Computed values

DFT-r2SCAN gives Zn2Ga (Fd-3m) a volume-normalized absorption cross section of a small nanosphere in water (400–700 nm) of 3.3 μm²/μm³ and a volume-normalized absorption cross section of a small nanosphere in water (700–1350 nm) of 0.66 μm²/μm³.
r2SCAN+rVV10 predicts that cubic copper manganese telluride (CuMn2Te4) (Fd-3m) has a minimum copper–tellurium bond distance d_min of 2.53 Å and a minimum manganese–tellurium bond distance d_min of 2.75 Å.
DFT-r2SCAN gives tetragonal V-Cr compound V5Cr4 (I4/mmm) a cell volume per atom of 13 Å³ per atom.
DFT-r2SCAN gives spinel MgSc2S4 a sulfur electric field gradient (EFG) asymmetry parameter of 0.00, a modulus of the sulfur nuclear quadrupole coupling e²Qq/h of 2.82 MHz and a highest nuclear quadrupole resonance frequency of sulfur of 1.41 MHz.